Calculated properties

Formula	Case	Method	Remark	Result
amorphous SiO2 with 4.1 OH per nm²	reaction MoF6 → MoF5* + F* at a full inhibitor layer of trimethoxy(propyl)silane (bound by Si(nPr)(OMe)3 + H* → SiC5H13O2* + CH4O; 2.8 per nm²), less one molecule per cell,, 1.45 nm² cell, gas at 10 Pa	transition-state theory on optB88-vdW//r²SCAN+rVV10	not checked against measurements; a product has no bond to the surface, and might desorb; an unconfirmed saddle; one patch of a glass that a learned potential made; the product can fall back, so it assumes a further step that takes 1 s; the slab has a lower form; with estimated vibrations	log10 of the net rate per site in s⁻¹, ignoring competing reactions (250 °C) -2.3; log10 of the net rate per site in s⁻¹, ignoring competing reactions (400 °C) -3.1; log10 of the net rate per site in s⁻¹, ignoring competing reactions (550 °C) -5.0
bare (0001) face of ruthenium	reaction RuCpEt(CO)2 → C9H9O2Ru* + H* (by C-H scission; RuCpEt(CO)2 = dicarbonyl(cyclopentadienyl)(ethyl)ruthenium) at a full inhibitor layer of aniline (bound by aniline → C6H6N* + ½ H2; 1.9 per nm²), supercell area 1.57 nm², p_gas = 10 Pa	transition-state theory on r²SCAN+rVV10	not checked against measurements; a higher saddle may lie on the way; an unconfirmed saddle; assumes that the H is carried off; with estimated vibrations	log10 of the net rate per site in s⁻¹, ignoring competing reactions (150 °C) 4.2; log10 of the net rate per site in s⁻¹, ignoring competing reactions (250 °C) 4.2; log10 of the net rate per site in s⁻¹, ignoring competing reactions (350 °C) 4.1